With DFT (r2SCAN), we obtain for YLuTa<sub>2</sub>O<sub>8</sub> (space group I-4, #82) (remark: doubtful: the cell and its end members may not have kept one structure) a ΔE<sub>mix</sub> vs. I41/a LuTaO<sub>4</sub> and I41/a YTaO<sub>4</sub> of 0.991 meV atom⁻¹.